monoclinic Ni8Al4Bi3Sb in Cm was studied in r2SCAN (remark: doubtful: it includes the strain energy of another functional's geometry), where its energy relative to the composition-weighted average of Ni2AlBi and Ni2AlSb in their Pmn21 forms equals 9.726 meV atom⁻¹.